Calculated properties

Mn2Ni5Pt (space group Pbam, no. 55) was studied in r2SCAN meta-GGA, where its calculated electronic band gap Eg with SOC included equals 0.00 eV.

SnNb3S6 (space group P6322, no. 182) was studied in r2SCAN meta-GGA, where its mean net atomic charge of Sn from Bader analysis equals 1.20 e, its mean net atomic charge of Nb from Bader analysis equals 1.60 e and its mean net atomic charge of S from Bader analysis equals -1.00 e.

Within r2SCAN meta-GGA, HfNb4Ir5 (space group P4/mmm, no. 123) is found to have a N(EF) with SOC of 0.74 per eV per atom and a cohesive energy with SOC of 6.97 eV per atom.

MgPd3 (space group P63/mmc, no. 194) was studied in r2SCAN meta-GGA, where its μ0M equals 0.030 T and its spin polarization of the density of states at the Fermi level equals -13 %.

Within r2SCAN meta-GGA, NaTi3S6 (space group R-3) is found to have a first-neighbor distance r(Ti–S) of 2.42 angstrom and a first-neighbor distance r(Na–S) of 2.89 angstrom.

Cs2CoI5 (space group I4mm, no. 107) was studied in r2SCAN+U+rVV10, where its first-neighbor distance r(Co–I) equals 2.68 angstrom and its first-neighbor distance r(Cs–I) equals 3.93 angstrom.

Within r2SCAN with spin–orbit coupling, LiHP2O6 (space group C2/c, no. 15) is found to have an energy separation of the spin-split valence bands of 0.00 meV, a valence-band spin-splitting constant of 0.00 eV Å, a conduction-band spin splitting Δc of 0.00 meV and a conduction band spin splitting parameter αc of 0.00 eV Å.

Within r2SCAN meta-GGA, CaCu3Ge (space group Cmcm, no. 63) is found to have a plasma energy of 4.09 eV, a r.m.s. Fermi speed of 4.95 ×10⁵ m/s, a ρ0λ product of 15.6 ×10⁻¹⁶ Ω m², a minimum plasma frequency of 3.83 eV, an ωp,max of 4.27 eV and a resistivity–mean free path product along the best axis of 14.4 ×10⁻¹⁶ Ω m².